According to HSE06, the ScPdSi (11-20) surface (P-6m2) (film thickness 10.6 Å) (remark: doubtful: it includes the strain energy of another functional's geometry) has a surface energy σ of 1.7 J/m². According to LDA, the Mn2Ge (10-10) surface (P63/mmc) (film thickness 10.7 Å) has a magnetization M of 1.7 Bohr magnetons per atom. According to DD-r2SCANH, a substitutional Ir impurity at the Si site in thortveitite (Sc2Si2O7) (sublattice concentration 1/8) has a theoretical widest DOS gap near the Fermi level EF of 4.263 eV, a theoretical electronic gap between occupied and empty levels of 4.263 eV, a net spin magnetization integrated over the cell of 1 μ_B and a maximum atom-resolved spin moment of 0.506 μ_B. According to MS-B86bl, a two-dimensional (2D) nanosheet of Mn2NiO8 (P-3) (3 ML) has a theoretical band gap Eg of 0.9 eV. According to r²SCAN, Ca substituting for Ba in Ba3Nb4O12 (Im-3m) (1 in 6) (remark: doubtful) has an average DOS within approximately ±0.4 eV of the Fermi level of 0.178 states/eV per atom. According to ωB97X, a neutral Se-on-B antisite in K2B2Se7 (P-1) (44-atom cell) (remark: doubtful) has a theoretical widest DOS gap near the Fermi level EF of 5.077 eV. At the HSE06 level, a substitutional Pd impurity at the Ti site in rock salt TiC (sublattice concentration 1/16) shows an average DOS within approximately ±0.4 eV of the Fermi level of 0.092 states/eV per atom. At the WC level, the WRh (110) surface (P4/mmm) (film thickness 11.6 Å) shows a work function of 4.3 eV. At the LDA level, SrAu2P (I-4m2) shows an average DOS within approximately ±0.4 eV of the Fermi level of 0.407 states/eV per atom. At the LDA level, the neutral H interstitial in Na2Nb2Se3S (P3m1) (32-atom simulation cell, with respect to the elemental phases) (remark: doubtful: it includes the strain energy of another functional's geometry) shows a formation enthalpy of 0.3 eV. According to r²SCAN, a thin film exposing the (010) face of Mn2GeO4 (about 14 Å thick, with magnesium in place of the outermost manganese) has a theoretical band gap Eg of 0.8 eV. According to HISS, the MnFeNiGa (110) surface (F-43m) (film thickness 8.0 Å) has an average DOS within approximately ±0.2 eV of the Fermi level of 0.129 states/eV per atom, a spin polarization near EF of 90.76 % and a maximum atom-resolved spin moment of 4.140 μ_B. According to LDA, a substitutional As impurity at the P site in Zr5P2S4 (R-3m) (sublattice concentration 1/6) (remark: doubtful: it includes the strain energy of another functional's geometry) has a substitution energy of 0.8 eV. According to r²SCAN, Pt substituting for Ti (site 1 of 2) in BaTiO3 (C2221) (1 in 6) has a substitution energy of 8.3 eV. At the r²SCAN level, RbHg2InTe4 (I222) shows a volume per atom of 40 Å3/atom. At the r²SCAN level, Cd substituting for Zn (next to 6 Ag and 4 Zn) in SrAg7Zn5 (C2) (1 in 10) shows an average DOS within approximately ±0.4 eV of the Fermi level of 0.328 states/eV per atom.